{"formula": "gas-phase reaction WO2Br → WO2 + Br", "xc": "PBE0-D3(BJ)", "remark": "not checked against measurements", "reaction enthalpy at 298 K [kJ/mol]": 410.5, "ΔS_rxn (298 K, 1 bar) [J/(mol K)]": 109}
{"formula": "the gas-phase reaction Al(N(CH3)2)2(dmap) → Al(CH3NCH2CH(CH3)O)(N(CH3)2)2 + CH3", "case": "dmap: 1-dimethylamino-2-propoxide", "xc": "ωB97M(2)//PBE0-D3(BJ)", "remark": "not checked against measurements", "reaction enthalpy at 298 K [kJ/mol]": 332.0}
{"formula": "gas-phase reaction AlH2(iBu) → AlH3 + Me2C=CH2", "xc": "PBE0-D3(BJ)", "remark": "not checked against measurements", "reaction enthalpy at 298 K [kJ/mol]": 112.8, "ΔS_rxn at 298 K and 1 bar [J/(mol K)]": 142}
{"formula": "gas-phase reaction cyclo[C(CH2CH3)CH2CH2CHCHCH] → cyclo[C(CH2CH3)CH2CHCHCHCH] + H", "xc": "PBE0-D3(BJ)", "remark": "not checked against measurements", "reaction enthalpy at 298 K [kJ/mol]": 294.4, "ΔS_rxn (298 K, 1 bar) [J/(mol K)]": 113}